First-principles data

At the DFT (r2SCAN) level, KSc$_3$Se$_4$ in #166 shows a bulk modulus of 60 GPa. According to DFT (r2SCAN), Ca$_2$HfO$_4$ in #55 has a bulk modulus of 136 GPa. At the r2SCAN+U level, MgMoF6 in R-3 shows a bulk modulus of 22 GPa. According to r2SCAN+rVV10, LaOSe in #64 has a bulk modulus of 91 GPa. According to DFT (r2SCAN), BaSb$_2$Zn in #62 has a bulk modulus of 38 GPa. At the r2SCAN+rVV10 level, RbSbBrF3 in P-1 shows a bulk modulus of 22 GPa. At the r2SCAN+rVV10 level, HgPd2Te3 in P-3m1 shows a bulk modulus of 55 GPa. According to r2SCAN+U, Ni$_6$O$_7$ in #2 has a bulk modulus of 176 GPa. According to DFT (r2SCAN), GePd$_4$ in #114 has a bulk modulus of 162 GPa. According to r2SCAN+rVV10, Ti5O2 in C2/m has a bulk modulus of 183 GPa. At the r2SCAN+rVV10 level, La$_4$Sb$_2$Te in #122 shows a bulk modulus of 61 GPa. According to r2SCAN+rVV10, NbTa$_2$Te$_6$ in #12 has a bulk modulus of 40 GPa. At the DFT (r2SCAN) level, B$_2$C$_3$Th$_3$ in #10 shows a bulk modulus of 126 GPa. At the DFT (r2SCAN) level, Li8TiO6 in P63cm shows a bulk modulus of 79 GPa. According to DFT (r2SCAN), Hf3W2MoB4 in Amm2 has a bulk modulus of 248 GPa. According to r2SCAN+rVV10, MgCdSe2 in P-4m2 has a bulk modulus of 52 GPa.